Computed values

| Compound | Space group | Case | Theory | Remark | Maximum zone-center phonon frequency (no LO-TO splitting) [cm-1] |
|---|---|---|---|---|---|
| GaGeAs | R3̄m, no. 166 | fixed GaGeSb cell | GGA-PBEsol | without LO-TO splitting | 238 |
| GdSbO₄ | P2/c, no. 13 | - | HSE06 | without LO-TO splitting | 751 |